Computed values

Q: What does r²SCAN give for the Ge atom at the [1-100]-axis symmetric tilt grain boundary on the (11-22) plane of hcp Ru (site of lowest segregation energy, one solute atom per 0.95 nm²)?
A: The shortest Ge-Ru distance from the solute is 2.52 Å, the Bader charge on the Ge solute atom is 0.18 e and the Ge solute Voronoi volume is 14.1 Å³.

Q: What does GGA-PBEsol give for Ba-doped polar orthorhombic Hf₀.₅Zr₀.₅O₂ (Pca2₁) with Ba on 3.12% of cation sites and charge-compensating vacancies on 1.56% of O sites ((001) thin film, in-plane biaxial strain +2%, one Zr₁₆Hf₁₅BaO₆₃ quasirandom supercell, homogeneous ferroelectric switching with the path passing through the tetragonal polymorph) (remark: not checked against measurements; the tetragonal structure is no minimum here, so the path may pass by others)?
A: The activation barrier for ferroelectric switching is 46.0 meV per formula unit, the energy difference between the reversed and initial states at fixed dopant positions is 35.5 meV per formula unit and the spontaneous polarisation along c, taken as half the switched charge is 41.5 μC/cm2.

Task: estimate the CCSD(T)//ωB97X-D3(BJ) result for the gas-phase dissociative ionization e⁻ + B(NMe2) → B + NMe2⁺ (rearranged) + 2 e⁻ (remark: not checked against measurements).
Answer: thermochemical threshold at 0 K 10.87 eV

Q: What does HSE give for B-site Cu in c-BN (charge -1, spin 1/2, about Cs symmetry, nucleus: N with 3 B at 1.49 to 1.51 Å and 1 Cu at 1.81 Å, 1.81 Å from the atom with the most spin, mean of 2 alike)?
A: The ¹⁴N principal hyperfine coupling constant (smallest in magnitude) is 1.27 MHz, the nitrogen-14 hyperfine interaction tensor eigenvalue with the middle absolute value is 1.41 MHz, the largest-magnitude principal value of the ¹⁴N hyperfine tensor is 15.8 MHz and the core-polarization contribution to the ¹⁴N isotropic hyperfine coupling constant is -4.25 MHz.

Task: estimate the r²SCAN result for phosphorus trapped by the tungsten vacancy in WSi₂ (space group I4/mmm) (7 Si and 1 W around the phosphorus atom) (remark: rough, from a coarse k-mesh).
Answer: defect relaxation volume 6.6 Å³

Q: What does a mean-field microkinetic model on optB88-vdW//rev-vdW-DF2 (worse than guessing on published processes) give for thermal ALD of Mo on Mo(111) from Mo(PhEt)2, then N2H4 (doses: 10 Pa for 2 s then 100 Pa for 10 s, with 5 s purges, PhEt: ethylbenzene) (remark: this model missed its lab check; the precursor already loosens a ligand as it lands; the model has no sink for the precursor's carbon, so any that stays limits growth; saturation is unsure, as dense layers rebuild the surface; no growth of Mo, with solid MoN favoured; that may be false, as this functional puts deposition too far uphill)?
A: The net areal density of Mo atoms added per cycle at 100 °C is 0.00 atoms/nm².

Q: What does optB88-vdW//rev-vdW-DF2 give for the reaction Cu(hfac)2(g) + N2H4(g) → Cu(s) + 2 Hhfac(g) + NHNH(g) (Hhfac: hexafluoroacetylacetone (enol), hfac: hexafluoroacetylacetonate) (remark: this method missed its lab check, putting depositions too far uphill)?
A: The ΔE_rxn (electronic) is 0.44 eV, the Gibbs free energy change at 200 °C for gaseous reactants and products each at 1 bar is -0.59 eV, the Gibbs free energy change at 300 °C for gaseous reactants and products each at 1 bar is -0.78 eV and the Gibbs free energy change at 400 °C for gaseous reactants and products each at 1 bar is -0.96 eV.

Q: What does r2SCAN+rVV10 give for a Se vacancy with added NH near the interface of amorphous HfO2 on monolayer WSe2 (1L-WSe₂ side of interface 1, defect-interface separation 1.6 Å) (remark: one site in one model; the passivant doesn't stay bonded at the defect; the same calculation in HSE06 missed its lab check)?
A: The trap energy above the valence band of 1L WSe₂, 0/-2 transition is 1.40 eV.

Q: What does r²SCAN give for a Ga atom (bonded to 4 O; 3.26 Å from the defect) at an O vacancy (charge 0; the missing O was bonded to 1 In and 2 Ga; nearest metals Ga at 1.5 Å, In at 1.6 Å, Ga at 2.6 Å, Ga at 3.3 Å and In at 3.4 Å) in amorphous indium-gallium oxide (1:1 In:Ga) (remark: such values missed their lab check; a learned potential made the glass)?
A: The quadrupole interaction constant C_Q of the ⁷¹Ga nucleus is 16.4 MHz and the electric field gradient asymmetry parameter is 0.61.

Q: What does r2SCAN on r2SCAN+rVV10 geometries give for reacted SiH3Cl (split into SiH3 (on O) and Cl (on Zr)) on bare monoclinic ZrO2(-111) (coverage 0.75 per nm²) (remark: other products may be lower)?
A: The E_vac(with adsorbate) − E_vac(without adsorbate) is 0.16 eV.

Task: estimate the HSE result for N-site Se in β-Si₃N₄ (charge +2, spin 1/2, on the N site with 3 Si at a mean 1.73 Å, about C3h symmetry, nucleus: Si with 3 N at 1.68 to 1.69 Å and 1 Se at 2.25 Å, 2.25 Å from the atom with the most spin, mean of 3 alike) (remark: the isotropic part lacks core polarization).
Answer: Si-29 contact hyperfine constant 9.15 MHz and axial component b of the ²⁹Si hyperfine tensor (A∥ = a + 2b) 0.47 MHz

Task: estimate the r2SCAN+rVV10 result for (Sr, W):HfO₂, antipolar orthorhombic Pbca, Sr/(all cations) = 3.12%, W/(all cations) = 3.12% (zero external stress, random alloy modelled by one Hf₃₀SrWO₆₄ SQS) (remark: not checked against measurements).
Answer: computed band-gap energy (counting any defect levels) 2.7 eV

Q: What does HSE give for Si-site Pb in Si₂CN₄ (space group Aea2) (remark: this charge state isn't settled)?
A: The d_min(Pb–N), q = 0 is 2.06 Å, the distance of the Pb atom from the lattice site, charge 0 is 0.35 Å, the d_min(Pb–N), q = -2 is 2.29 Å and the distance of the Pb atom from the lattice site, charge -2 is 0.93 Å.

Task: estimate the HSE06 ΔSCF on r2SCAN+rVV10 geometries result for an F atom (in F2HN, which has no bond to the surface; bonded to N; one of 2 alike) of reacted NF3 (split into F2HN (with H from the slab, with no bond to the surface) and F (on Si)) on Si(110), with one H on each top Si atom (coverage 0.80 per nm²) (remark: not checked against measurements; other products may be lower; less sure, as electrons probably drifted into a level that the hole pulls down).
Answer: F 1s binding energy shift relative to F bonded to N in gas-phase NF₃ -2.64 eV

Q: What does r2SCAN on HSE06 geometries give for Ga-site Ge next to a native N interstitial in GaN (charge +1, spin 1/2, about C1 symmetry, nucleus: N with 4 Ga at 1.93 to 1.96 Å, 2.83 Å from the atom with the most spin)?
A: The ¹⁴N NQCC is -0.47 MHz and the spin-up minus spin-down electron count in the atom's Voronoi cell is 0.043 electrons.

Q: What does ωB97X-D3(BJ) give for the gas-phase ligand exchange Rh(CH3)F5 + Al(CH3)3 → Rh(CH3)2F4 + Al(CH3)2F?
A: The newly formed Rh–C bond distance in product 1 is 2.04 Å, the Mayer bond order (MBO) of the newly formed Rh–C bond in the first product is 0.84, the charge on Rh in the first product from Hirshfeld population analysis is 0.72 e, the Al-F distance (new bond, second product) is 1.67 Å, the Al–F Mayer bond order in the second product (new bond) is 1.06 and the q(Al) (Hirshfeld, second product) is 0.65 e.

Task: estimate the RPBE on rescaled r2SCAN geometries result for a freestanding NW (wire axis ∥ [2-1-10], D = 1.06 nm) of Cu₂Al₃ (space group P-3m1) (25-atom Al₁₅Cu₁₀ repeat unit) (remark: not checked against measurements; run without spin, though it may be magnetic).
Answer: energy ΔE above the bulk crystalline phase (T = 0 K) 0.444 eV per atom and excess energy per unit nominal surface area at 0 K 1.25 J m⁻²

Q: What does HSE06-D3//r2SCAN+rVV10 give for MoOCl₄ on clean Ge(100)-p(2×2) with buckled dimers (not dissociated, surface concentration 0.78E14 cm-2) (remark: the same calculation in r2SCAN+rVV10 missed its lab check; at best metastable, as a reacted form is lower in r2SCAN+rVV10)?
A: The E_slab+ads − E_slab − E_ads,free is -3.33 eV.

Q: What does r²SCAN give for an O atom (neighbours Ga at 1.87 Å (which has 4 O), In at 2.18 Å (5 O), In at 2.26 Å (3 O), In at 2.34 Å (6 O); 2.45 Å from the defect) at an O vacancy (charge 0; the missing O was bonded to 2 In and 1 Ga; nearest metals In at 1.4 Å, Ga at 1.8 Å, In at 2.9 Å, In at 3.3 Å and Zn at 3.5 Å) in amorphous In-Ga-Zn oxide (In:Ga:Zn = 3:1:1) (remark: such values missed their lab check; a learned potential made the glass; includes a lasting rearrangement of the glass)?
A: The ¹⁷O C_Q is 2.74 MHz and the electric field gradient asymmetry parameter is 0.59.

Task: estimate the GGA-PBEsol result for interfacial Ru in the Rh(111)/bcc-Ta(110) coincidence-lattice supercell (one solute per 0.75 nm² of interface, lattice-matched at 6:5 surface cells with a 19.5° twist, mismatch strain of -0.4% and -2.4% taken up by Ta) (remark: the same calculation in r2SCAN missed its lab check; an idealized interface, with no sites tried inside the Ta; the conductor would break within itself first).
Answer: change in Griffith work of interfacial separation per solute atom (Rice-Wang, negative if embrittling), solute on the tantalum fracture surface 0.09 eV

Q: What does HSE give for In-site Cd next to a P vacancy in InP (charge-state-specific ground-state geometry)?
A: The ΔEf (q = 0) at a hydrostatic volume change ΔV/V0 = -1.5% is -76 meV, the ΔEf (q = 0) at a hydrostatic volume change ΔV/V0 = +1.5% is 54 meV, the E_f(ε) − E_f(0) for charge state q = 0, biaxial strain ε = -2% in the (001) plane, most favorable orientation is -203 meV, the E_f(ε) − E_f(0) for charge state q = 0, biaxial strain ε = +2% in the (001) plane, most favorable orientation is 3 meV, the formation energy at -1% strain under [110] uniaxial stress relative to the unstrained crystal, charge state 0, energetically most favourable orientation is -81 meV and the formation energy at +1% strain under [110] uniaxial stress relative to the unstrained crystal, charge state 0, energetically most favourable orientation is -2 meV.

Q: What does PBEsol ΔSCF on r2SCAN geometries give for an O atom (bonded to 2 Si at 1.63 Å and 1 La at 2.71 Å; bonded to the added La; 4.5 Å into the amorphous SiO2 from the electrode's outer plane) at La on Si's site (3.0 Å into the amorphous SiO2 from the electrode's outer plane) in a stack of sandwich of non-crystalline SiO₂ between tungsten (110) slabs enriched in oxygen by 1.8 atoms per nm² (remark: atoms' shifts narrowly missed their lab check; one small model of the interface; the stack has a lower, rebuilt form; includes a wider rearrangement of the stack; atoms move off their sites)?
A: The O 1s BE shift vs. the same atom without the defect is 0.73 eV, the O 1s binding-energy shift excluding final-state screening, vs. the same atom with no defect is 0.92 eV and the final-state contribution to the O 1s core-level shift relative to the same atom without the defect is -0.19 eV.

Q: What does r2SCAN ΔSCF on r2SCAN+rVV10 geometries give for an O atom (in C2H8NOTi; bonded to H and Ti) of the adsorbed product of the step (O)2Ti(NMe2)2* + H2O → (O)2Ti(NMe2)(OH)* + HNMe2 (earlier: Ti(NMe2)4 binds at O-H and loses NMe2 as HNMe2, then the grafted group loses NMe2 as HNMe2 to another O-H) on anatase TiO₂(001) hydroxylated to 4.7 terminal OH groups/nm² (surface coverage 0.78 nm⁻²) (remark: its lab check passed, but had no case like this; the real surface's full reconstruction is left out; one NMe2 had taken a further hydrogen beforehand, which the equation doesn't show; the product may have lower forms)?
A: The O 1s core-level binding energy (CLBE, from the surface's pre-adsorption vacuum level, aligned to one measured peak) is 537.60 eV, the O 1s chemical shift referenced to the substrate's own O 1s line is 1.95 eV, the O 1s XPS shift due to initial-state effects, measured from the substrate's own peak is 0.38 eV and the final-state relaxation term in BE(O 1s) − BE(substrate O 1s) is 1.57 eV.

Q: What does DD-PBE0 on HSE06 geometries give for Hf-site Y next to Hf-site Zr in baddeleyite-type HfO₂ (defect charge 0, electron spin 1/2, point symmetry ~C1)?
A: The total spin population on the Hf atoms is -0.03 electrons, the total spin population on the O atoms is 1.04 electrons, the total spin population on the Y atoms is 0.00 electrons and the total spin population on the Zr atoms is 0.00 electrons.

Q: What does ωB97M-V/SMD//B3LYP-D4 with 12 explicit outer waters give for the aqueous equilibrium [Ce(H2O)8]³⁺ + C10H12N2O8⁴⁻ ⇌ [Ce(C10H12N2O8)(H2O)2]⁻ + 6 H2O (ligand, in any protonation state: ethylenediaminetetraacetate) (remark: this method missed its lab check; the method's mean absolute error on like measurements is 2.5 log units)?
A: The log stability constant (log₁₀ K) at 25 °C is 29.3 and the standard Gibbs free energy of reaction at 25 °C is -167.4 kJ/mol.

Task: estimate the r2SCAN+rVV10 result for the reaction Li* + F* + iPrOH(g) → Li(OiPr)* + HF(g) at a top Li atom (originally bonded to 5 F) on LiF(100) (1.18 nm² cell) (remark: not checked against measurements).
Answer: ΔE of ligand uptake 1.01 eV

Task: estimate the DD-RSH-CAM result for B-site Mn in zincblende BP.
Answer: d_min(Mn–P), q = +1 2.24 Å, distance of the Mn atom from the lattice site, charge +1 0.01 Å, d_min(Mn–P), q = 0 2.22 Å, distance of the Mn atom from the lattice site, charge 0 0.01 Å, d_min(Mn–P), q = -1 2.21 Å and distance of the Mn atom from the lattice site, charge -1 0.02 Å

Task: estimate the LAK on r2SCAN geometries result for a Zn atom (bonded to 4 O; 3.77 Å from the defect) at an O vacancy holding one H (charge +1; as H on metal; the missing O was bonded to 2 In and 1 Ga; nearest metals Ga at 1.8 Å, In at 2.5 Å, In at 2.5 Å, Zn at 3.2 Å and In at 3.6 Å) in amorphous In-Ga-Zn oxide (In:Ga:Zn = 5:1:6) (remark: such values missed their lab check; a learned potential made the glass).
Answer: ⁶⁷Zn NMR quadrupolar coupling parameter C_Q -21.2 MHz

Task: estimate the GGA-PBEsol result for oxygen atoms inserted at random interstitial positions in CoAl (space group Pm-3m) (11.8 per 100 host sites, ferromagnetic initial configuration) (remark: the interstitials may not be on their most stable site; not fully relaxed).
Answer: crystal density 6.01 g/cc and volume change relative to the perfect crystal with the same number of lattice sites (uncertainty at least 0.5 percentage points) 10.5 %

Q: What does PBEsol on HSE06 geometries give for O-site F next to Al-site Zn in α-Al₂O₃ (charge -1, spin 1/2, about C1 symmetry, nucleus: Al with 5 O at 1.81 to 2.02 Å and 1 F at 2.10 Å, 2.84 Å from the atom with the most spin) (remark: this charge is never the stable one)?
A: The ²⁷Al CQ is -5.87 MHz and the spin-up minus spin-down electron count in the atom's Voronoi cell is 0.032 electrons.

Q: What does r²SCAN give for an O atom (bonded to 2 In, 1 Ga and 1 Zn; 2.84 Å from the defect) at an O vacancy (charge 0; the missing O was bonded to 1 In, 1 Ga and 1 Zn; nearest metals In at 1.8 Å, Ga at 2.5 Å, Zn at 2.6 Å, Zn at 2.7 Å and In at 3.3 Å) in non-crystalline In–Ga–Zn oxide with [In]:[Ga]:[Zn] = 3:2:1 (remark: not checked against measurements; a learned potential made the glass; it may ionize in a larger cell; with the core hole its sign may differ)?
A: The O 1s binding energy shift in the initial-state approximation, relative to the O mean in the pristine film is 0.34 eV and the ΔEB(O 1s, initial state) with respect to the same site in the defect-free cell is 0.22 eV.

Q: What does r²SCAN give for the TiSi(110) surface (space group Pnma) (FeB type, b < c < a, 15.9 Å slab relaxed in a 1×1 surface cell, cleaved between planes 0.47 Å apart, Ti-terminated on both sides, Si atom 0.06 Å beneath the outermost atom)?
A: The vertical shift from the bulk lattice site (positive towards the vacuum) is 0.08 Å, the in-plane shift Δr∥ from the bulk lattice site is 0.18 Å, the net Bader charge is -1.13 e and the nearest-neighbour Si-Si distance is 2.372 Å.